Simulation summary

antipolar orthorhombic (Pbca) Hf0.5Zr0.5O2 with Ga on 6.25% of the cation sites and compensating vacancies on 1.56% of the O sites (clamped to the polar phase's (001) plane at -1% biaxial strain, in its own lowest orientation, one quasi-random Hf15Zr15Ga2O63 cell) was studied in r2SCAN+rVV10, where its average effective coordination number of Ga equals 5.0, its average bond length l<sub>av</sub> of Ga equals 1.976 angstrom, its average effective coordination number of Hf equals 6.8, its average bond length l<sub>av</sub> of Hf equals 2.127 angstrom, its average effective coordination number of Zr equals 6.7 and its average bond length l<sub>av</sub> of Zr equals 2.137 angstrom.

La,Ga-codoped t-Hf<sub>0.5</sub>Zr<sub>0.5</sub>O<sub>2</sub> (P42/nmc) with 3.12% La and 3.12% Ga on the cation sublattice and 1.56% of O sites vacant for charge compensation (cell and ions relaxed to zero stress, single Hf<sub>15</sub>Zr<sub>15</sub>LaGaO<sub>63</sub> SQS cell) was studied in r2SCAN+rVV10, where its average effective coordination number of Ga equals 4.0, its average bond length l<sub>av</sub> of Ga equals 1.878 angstrom, its average effective coordination number of O equals 3.3 and its average bond length l<sub>av</sub> of O equals 2.135 angstrom.

Within r2SCAN+rVV10, monoclinic (P21/c) ZrO2 with Ga on 12.5% of the cation sites and compensating vacancies on 3.12% of the O sites (clamped to the polar phase's (111) plane at -2% biaxial strain, in its own lowest orientation, one quasi-random Zr28Ga4O62 cell) (remark: the monoclinic phase is strongly distorted) is found to have an average effective coordination number of Ga of 4.7, an average bond length l<sub>av</sub> of Ga of 1.923 angstrom, an average effective coordination number of Zr of 6.2, an average bond length l<sub>av</sub> of Zr of 2.119 angstrom, an average effective coordination number of O of 3.1 and an average bond length l<sub>av</sub> of O of 2.094 angstrom.

wurtzite GaN with Mg on 8.33% of the cation sites and Hf on 8.33% of the cation sites ((0001) film at +2% biaxial strain, one quasi-random Ga40Mg4Hf4N48 cell) was studied in r2SCAN+rVV10, where its average effective coordination number of Ga equals 4.0, its average bond length l<sub>av</sub> of Ga equals 1.968 angstrom, its average effective coordination number of Mg equals 4.0, its average bond length l<sub>av</sub> of Mg equals 2.084 angstrom, its average effective coordination number of Hf equals 4.0 and its average bond length l<sub>av</sub> of Hf equals 2.058 angstrom.

Within r2SCAN+rVV10, wurtzite GaN with 33.3% In on the cation sublattice ((0001) layer biaxially strained by -1%, one Ga<sub>32</sub>In<sub>16</sub>N<sub>48</sub> quasirandom cell, no configurational averaging) is found to have an average effective coordination number of Ga of 4.0, an average bond length l<sub>av</sub> of Ga of 1.951 angstrom, an average effective coordination number of In of 4.0, an average bond length l<sub>av</sub> of In of 2.121 angstrom, an average effective coordination number of N of 3.8 and an average bond length l<sub>av</sub> of N of 1.990 angstrom.

wurtzite GaN with 16.7% Sc on the cation sublattice ((0001) layer biaxially strained by +3%, one Ga<sub>40</sub>Sc<sub>8</sub>N<sub>48</sub> quasirandom cell, no configurational averaging) was studied in r2SCAN+rVV10, where its average effective coordination number of Ga equals 4.0, its average bond length l<sub>av</sub> of Ga equals 1.978 angstrom, its average effective coordination number of Sc equals 4.0, its average bond length l<sub>av</sub> of Sc equals 2.100 angstrom, its average effective coordination number of N equals 3.9 and its average bond length l<sub>av</sub> of N equals 1.993 angstrom.

cubic rocksalt (B1) Ga<sub>0.75</sub>Sc<sub>0.25</sub>N with 8.33% yttrium substitution on the cation sublattice (cell and ions relaxed to zero stress, single Ga<sub>32</sub>Sc<sub>12</sub>Y<sub>4</sub>N<sub>48</sub> SQS cell) was studied in r2SCAN+rVV10, where its average effective coordination number of Ga equals 5.7, its average bond length l<sub>av</sub> of Ga equals 2.133 angstrom, its average effective coordination number of Sc equals 5.9, its average bond length l<sub>av</sub> of Sc equals 2.206 angstrom, its average effective coordination number of Y equals 5.9 and its average bond length l<sub>av</sub> of Y equals 2.294 angstrom.

GaN (wurtzite), Zn content 4.17% and Zr content 4.17% of cation sites (cell and ions relaxed to zero stress, single Ga<sub>44</sub>Zn<sub>2</sub>Zr<sub>2</sub>N<sub>48</sub> SQS cell) was studied in r2SCAN+rVV10, where its average effective coordination number of Ga equals 4.0, its average bond length l<sub>av</sub> of Ga equals 1.946 angstrom, its average effective coordination number of Zn equals 4.0, its average bond length l<sub>av</sub> of Zn equals 2.025 angstrom, its average effective coordination number of Zr equals 4.0 and its average bond length l<sub>av</sub> of Zr equals 2.056 angstrom.

Within r2SCAN+rVV10, wurtzite GaN with 8.33% B on the cation sublattice ((0001) layer biaxially strained by -2%, one Ga<sub>44</sub>B<sub>4</sub>N<sub>48</sub> quasirandom cell, no configurational averaging) is found to have an average effective coordination number of Ga of 4.0, an average bond length l<sub>av</sub> of Ga of 1.919 angstrom, an average effective coordination number of B of 3.9, an average bond length l<sub>av</sub> of B of 1.628 angstrom, an average effective coordination number of N of 3.7 and an average bond length l<sub>av</sub> of N of 1.869 angstrom.

planar-constrained hexagonal h-Ga<sub>0.75</sub>Sc<sub>0.25</sub>N with 33.3% of the cations replaced by Al (cell and ions relaxed to zero stress, single Ga<sub>20</sub>Al<sub>16</sub>Sc<sub>12</sub>N<sub>48</sub> SQS cell) was studied in r2SCAN+rVV10, where its average effective coordination number of Ga equals 4.2, its average bond length l<sub>av</sub> of Ga equals 1.999 angstrom, its average effective coordination number of Al equals 4.3, its average bond length l<sub>av</sub> of Al equals 1.960 angstrom, its average effective coordination number of Sc equals 4.8 and its average bond length l<sub>av</sub> of Sc equals 2.116 angstrom.

t-phase Hf<sub>0.5</sub>Zr<sub>0.5</sub>O<sub>2</sub> (P42/nmc) with 12.5% Ga (cation-site basis) and 3.12% compensating O vacancies (O-site basis) (cell and ions relaxed to zero stress, single Hf<sub>14</sub>Zr<sub>14</sub>Ga<sub>4</sub>O<sub>62</sub> SQS cell) was studied in r2SCAN+rVV10 (remark: the tetragonal cell is distorted, and is tetragonal only on average), where its average effective coordination number of Ga equals 4.3, its average bond length l<sub>av</sub> of Ga equals 1.905 angstrom, its average effective coordination number of Hf equals 6.5, its average bond length l<sub>av</sub> of Hf equals 2.125 angstrom, its average effective coordination number of Zr equals 6.8 and its average bond length l<sub>av</sub> of Zr equals 2.151 angstrom.

Within r2SCAN+rVV10, wurtzite GaN with 33.3% La on the cation sublattice (cell and ions relaxed to zero stress, single Ga<sub>32</sub>La<sub>16</sub>N<sub>48</sub> SQS cell) is found to have an average effective coordination number of Ga of 3.9, an average bond length l<sub>av</sub> of Ga of 1.981 angstrom, an average effective coordination number of La of 4.0, an average bond length l<sub>av</sub> of La of 2.376 angstrom, an average effective coordination number of N of 3.2 and an average bond length l<sub>av</sub> of N of 2.018 angstrom.

Ga/Ta co-substituted Pca2₁ Hf<sub>0.5</sub>Zr<sub>0.5</sub>O<sub>2</sub> (Ga on 3.12% of cation sites, Ta on 3.12% of cation sites) (cell and ions relaxed to zero stress, single Hf<sub>15</sub>Zr<sub>15</sub>GaTaO<sub>64</sub> SQS cell) was studied in r2SCAN+rVV10, where its average effective coordination number of Ga equals 5.5, its average bond length l<sub>av</sub> of Ga equals 2.023 angstrom, its average effective coordination number of Hf equals 6.7, its average bond length l<sub>av</sub> of Hf equals 2.129 angstrom, its average effective coordination number of Zr equals 6.7 and its average bond length l<sub>av</sub> of Zr equals 2.142 angstrom.

Within r2SCAN+rVV10, cation-anion co-doped ZrO<sub>2</sub> (Ga on 12.5% of metal sites, F on 6.25% of anion sites) in the antipolar orthorhombic Pbca phase (cell and ions relaxed to zero stress, single Zr<sub>28</sub>Ga<sub>4</sub>O<sub>60</sub>F<sub>4</sub> SQS cell) is found to have an average effective coordination number of Ga of 4.9, an average bond length l<sub>av</sub> of Ga of 1.979 angstrom, an average effective coordination number of Zr of 6.8, an average bond length l<sub>av</sub> of Zr of 2.143 angstrom, an average effective coordination number of O of 3.3 and an average bond length l<sub>av</sub> of O of 2.118 angstrom.

the polar Pca2₁ phase of ZrO<sub>2</sub> with 6.25 cat.% Ga and compensating vacancies on 1.56% of O sites ((111) layer biaxially strained by +2%, one Zr<sub>30</sub>Ga<sub>2</sub>O<sub>63</sub> quasirandom cell, no configurational averaging) was studied in r2SCAN+rVV10, where its average effective coordination number of Ga equals 5.0, its average bond length l<sub>av</sub> of Ga equals 1.970 angstrom, its average effective coordination number of Zr equals 6.4, its average bond length l<sub>av</sub> of Zr equals 2.142 angstrom, its average effective coordination number of O equals 3.2 and its average bond length l<sub>av</sub> of O equals 2.132 angstrom.

Within r2SCAN+rVV10, wurtzite Ga<sub>0.75</sub>Sc<sub>0.25</sub>N with 2.08% Y on the cation sublattice (cell and ions relaxed to zero stress, single Ga<sub>35</sub>Sc<sub>12</sub>YN<sub>48</sub> SQS cell) is found to have an average effective coordination number of Ga of 4.0, an average bond length l<sub>av</sub> of Ga of 1.957 angstrom, an average effective coordination number of Sc of 4.0, an average bond length l<sub>av</sub> of Sc of 2.077 angstrom, an average effective coordination number of Y of 4.0 and an average bond length l<sub>av</sub> of Y of 2.197 angstrom.

Within r2SCAN+rVV10, planar-constrained hexagonal h-GaN with 16.7% of the cations replaced by B (epitaxially strained to the (0001) plane of the wurtzite phase at +3% biaxial strain, single Ga<sub>40</sub>B<sub>8</sub>N<sub>48</sub> SQS) is found to have an average effective coordination number of Ga of 3.5, an average bond length l<sub>av</sub> of Ga of 1.920 angstrom, an average effective coordination number of B of 2.8, an average bond length l<sub>av</sub> of B of 1.487 angstrom, an average effective coordination number of N of 2.6 and an average bond length l<sub>av</sub> of N of 1.745 angstrom.

sphalerite-structure GaN:Y (8.33 at.% of cations) (cell and ions relaxed to zero stress, single Ga<sub>44</sub>Y<sub>4</sub>N<sub>48</sub> SQS cell) was studied in r2SCAN+rVV10, where its average effective coordination number of Ga equals 4.0, its average bond length l<sub>av</sub> of Ga equals 1.953 angstrom, its average effective coordination number of Y equals 4.0, its average bond length l<sub>av</sub> of Y equals 2.196 angstrom, its average effective coordination number of N equals 3.9 and its average bond length l<sub>av</sub> of N equals 1.961 angstrom.

Within r2SCAN+rVV10, planar-constrained hexagonal h-GaN with 8.33% of the cations replaced by La (epitaxially strained to the (0001) plane of the wurtzite phase at +3% biaxial strain, single Ga<sub>44</sub>La<sub>4</sub>N<sub>48</sub> SQS) is found to have an average effective coordination number of Ga of 3.4, an average bond length l<sub>av</sub> of Ga of 1.927 angstrom, an average effective coordination number of La of 4.2, an average bond length l<sub>av</sub> of La of 2.321 angstrom, an average effective coordination number of N of 3.2 and an average bond length l<sub>av</sub> of N of 1.928 angstrom.

Within r2SCAN+rVV10, planar-constrained hexagonal h-GaN with 8.33% of the cations replaced by Er (cell and ions relaxed to zero stress, single Ga<sub>44</sub>Er<sub>4</sub>N<sub>48</sub> SQS cell) is found to have an average effective coordination number of Ga of 3.6, an average bond length l<sub>av</sub> of Ga of 1.953 angstrom, an average effective coordination number of Er of 4.6, an average bond length l<sub>av</sub> of Er of 2.214 angstrom, an average effective coordination number of N of 3.5 and an average bond length l<sub>av</sub> of N of 1.963 angstrom.

Within r2SCAN+rVV10, planar-constrained hexagonal h-GaN with 8.33% of the cations replaced by Y (epitaxially strained to the (0001) plane of the wurtzite phase at -2% biaxial strain, single Ga<sub>44</sub>Y<sub>4</sub>N<sub>48</sub> SQS) is found to have an average effective coordination number of Ga of 3.2, an average bond length l<sub>av</sub> of Ga of 1.847 angstrom, an average effective coordination number of Y of 4.3, an average bond length l<sub>av</sub> of Y of 2.203 angstrom, an average effective coordination number of N of 3.0 and an average bond length l<sub>av</sub> of N of 1.851 angstrom.

cubic rocksalt (B1) GaN with 41.7% erbium substitution on the cation sublattice (cell and ions relaxed to zero stress, single Ga<sub>28</sub>Er<sub>20</sub>N<sub>48</sub> SQS cell) was studied in r2SCAN+rVV10, where its average effective coordination number of Ga equals 4.5, its average bond length l<sub>av</sub> of Ga equals 2.076 angstrom, its average effective coordination number of Er equals 5.7, its average bond length l<sub>av</sub> of Er equals 2.343 angstrom, its average effective coordination number of N equals 4.5 and its average bond length l<sub>av</sub> of N equals 2.157 angstrom.

layered hexagonal (held flat) GaN with B on 12.5% of the cation sites (stress-free, one quasi-random Ga42B6N48 cell) was studied in r2SCAN+rVV10, where its average effective coordination number of Ga equals 3.4, its average bond length l<sub>av</sub> of Ga equals 1.904 angstrom, its average effective coordination number of B equals 2.9, its average bond length l<sub>av</sub> of B equals 1.510 angstrom, its average effective coordination number of N equals 2.7 and its average bond length l<sub>av</sub> of N equals 1.776 angstrom.

Ga/Nb co-doped tetragonal Hf<sub>0.5</sub>Zr<sub>0.5</sub>O<sub>2</sub> (P42/nmc) with 12.5% Ga and 12.5% Nb on the cation sites (cell and ions relaxed to zero stress, single Hf<sub>12</sub>Zr<sub>12</sub>Ga<sub>4</sub>Nb<sub>4</sub>O<sub>64</sub> SQS cell) was studied in r2SCAN+rVV10 (remark: the tetragonal cell is distorted, and is tetragonal only on average), where its average effective coordination number of Ga equals 4.5, its average bond length l<sub>av</sub> of Ga equals 1.915 angstrom, its average effective coordination number of Hf equals 6.3, its average bond length l<sub>av</sub> of Hf equals 2.112 angstrom, its average effective coordination number of Zr equals 6.3 and its average bond length l<sub>av</sub> of Zr equals 2.130 angstrom.